First-principles data

Task: estimate the rev-vdW-DF2 result for the decomposition of adsorbed SiOC(CH$_3$)(CHC(CH$_3$)(O)) to adsorbed acetylacetonate and adsorbed atomic silicon on the (110) surface of molybdenum (acac: acetylacetonate) (remark: the saddle has no imaginary mode on a rigid slab).
Answer: r(O···Si) of the scissile bond in the transition structure 2.10 angstrom, net charge on the adsorbate at the saddle point (Bader partitioning) -1.67 e and ZPE(TS) − ZPE(reactant state) 0.03 eV

Task: estimate the rev-vdW-DF2 result for the reaction SiCl3OC(CH3)(CHC(CH3)(O))* → acac* + SiCl3* on Si-terminated IrSi(011) (axes b < a < c) (acac: acetylacetonate).
Answer: r(O···Si) of the scissile bond in the transition structure 1.78 angstrom, magnitude of the TS imaginary frequency with the slab atoms held fixed 109 cm-1, net charge on the adsorbate at the saddle point (Bader partitioning) -0.84 e and ZPE(TS) − ZPE(reactant state) -0.09 eV

Task: estimate the rev-vdW-DF2 result for the reaction OSiO* → SiO* + O* on Al/Rh-terminated RhAl(110).
Answer: r(O···Si) of the scissile bond in the transition structure 2.37 angstrom, magnitude of the TS imaginary frequency with the slab atoms held fixed 163 cm-1, net charge on the adsorbate at the saddle point (Bader partitioning) -1.70 e and ZPE(TS) − ZPE(reactant state) -0.05 eV

Task: estimate the rev-vdW-DF2 result for SiO* → O* + Si* on Rh(111).
Answer: r(O···Si) of the scissile bond in the transition structure 2.19 angstrom, magnitude of the TS imaginary frequency with the slab atoms held fixed 257 cm-1, net charge on the adsorbate at the saddle point (Bader partitioning) 0.01 e and ZPE(TS) − ZPE(reactant state) -0.03 eV